* MnMg2Se3 in Imm2, orthorhombic: r2SCAN+rVV10 computed least direct gap slope with log volume -3.42 eV, log moment slope with log volume 0.10, hydrostatic bulk modulus 52.2 GPa
* PtCoY2O6 in P2_1/c, monoclinic: r2SCAN+U field gradient Vzz (Y) -8.55 ×10²¹ V/m², field gradient's asymmetry (Y) 0.42, field gradient Vzz (Co) 9.52 ×10²¹ V/m², field gradient's asymmetry (Co) 0.66, quadrupole coupling size (Co) 96.7 MHz, highest NQR line (Co) 19.8 MHz
* GeSiO4 in P3_121, trigonal: r2SCAN bulk over shear modulus 1.21, longitudinal sound speed 5.07 km/s, transverse sound speed 3.18 km/s, mean sound speed 3.50 km/s, Debye temperature 443 K, minimum lattice thermal conductivity 1.1 W/(m K)
* FePb4Sb3O13 in R3m, rhombohedral: r2SCAN+U largest spin moment within a sphere 4.05 μB